First-principles data

At the HISS level, a (010)-cut slab of Ge3O4 (about 12 Å thick) shows a calculated electronic band gap of 2.89 eV.
At the HISS level, the (1 0 0) face of BaMg2O3 (space group #71) (5.3 Å film) shows a calculated electronic band gap of 3.83 eV.